According to rSCAN, NaCl-type LaAs (+0.5% strain applied along the [111] axis) has an energy relative to the unstrained cell of 0.177 meV/atom and a uniaxial stress, positive in tension of 0.430 GPa.

According to SevenNet-l3i5 (machine-learned potential), Cs2AgSbI6 (P4/mmm) (+3.6% biaxial strain in the (100) plane, other dimensions held) has an energy relative to the unstrained cell of 13.28 meV/atom and a mean in-plane stress, positive in tension of 1.145 GPa.

At the MACE-MPA-0 (machine-learned potential) level, a sheet of ordered In0.5Ga0.5S (uniaxial strain εyy = +3%, y in-plane and ⊥ shortest lattice vector) shows an energy relative to the unstrained cell of 4.606 meV/atom and a uniaxial stress, positive in tension of 1.552 N/m.

According to PET-OMat-S+D3(BJ) (machine-learned potential), Ag2CeAs2 (P-3m1) ((10-10) in-plane biaxial strain of -0.5%) has an energy relative to the unstrained cell of 0.516 meV/atom and a mean in-plane stress, positive in tension of -0.792 GPa.

According to PET-MAD-S 1.6 (machine-learned potential), CaOsO3 (I4/mcm) (+1.5% uniaxial strain along [110]) has an energy relative to the unstrained cell of 1.485 meV/atom and a uniaxial stress, positive in tension of 2.677 GPa.

According to MEAM (force field), Fe2CoMn (R3m) (-1.5% biaxial strain in the (0001) plane, other dimensions held) has an energy relative to the unstrained cell of 6.862 meV/atom and a mean in-plane stress, positive in tension of -6.532 GPa.

According to LDA, a sheet of ZrNBr (+2% biaxial strain in its plane) has an energy relative to the unstrained cell of 9.904 meV/atom and a mean in-plane stress, positive in tension of 3.276 N/m.

According to SevenNet-l3i5+D3(BJ) (machine-learned potential), Sc3InN4 (C2/m) (-0.8% biaxial strain in the (100) plane) has an energy relative to the unstrained cell of 1.901 meV/atom and a mean in-plane stress, positive in tension of -3.320 GPa.

At the PET-MAD-S 1.6 (machine-learned potential) level, B2 NiAl (under biaxial strain of -3% in the (110) plane, other dimensions fixed) shows an energy relative to the unstrained cell of 26.55 meV/atom and a mean in-plane stress, positive in tension of -13.21 GPa.

At the PBEsol level, 4H-Si ((11-20) in-plane biaxial strain of +2%) shows an energy relative to the unstrained cell of 10.17 meV/atom and a mean in-plane stress, positive in tension of 3.982 GPa.

According to PBE, Zn4InGaO7 (P63/mmc) (+2.4% biaxial strain in the (0001) plane) has an energy relative to the unstrained cell of 9.911 meV/atom and a mean in-plane stress, positive in tension of 5.192 GPa.

At the PET-OMat-S (machine-learned potential) level, Nb2W2Mo (Cm) (under biaxial strain of +3% in the (001) plane, other dimensions fixed) shows an energy relative to the unstrained cell of 45.16 meV/atom and a mean in-plane stress, positive in tension of 13.49 GPa.

At the rigid-ion Morse (force field) level, ordered Mg0.5Zn0.5O (R3m) ((0001) in-plane biaxial strain of -1.2%) shows an energy relative to the unstrained cell of 2.546 meV/atom and a mean in-plane stress, positive in tension of -2.897 GPa.

According to PBEsol, In3GaN4 (P-43m) (+3.6% biaxial strain in the (110) plane) has an energy relative to the unstrained cell of 30.38 meV/atom and a mean in-plane stress, positive in tension of 9.303 GPa.

According to PET-MAD-S 1.6 (machine-learned potential), Ga3Al3P5As (Pmm2) (-0.5% strain applied along the [100] axis) has an energy relative to the unstrained cell of 0.190 meV/atom and a uniaxial stress, positive in tension of -0.600 GPa.

At the MACE-MPA-0 (machine-learned potential) level, Cd7Sn (P4/mmm) (+3% shear, axes [001] and [100]) shows an energy relative to the unstrained cell of -0.166 meV/atom and a shear stress of -0.073 GPa.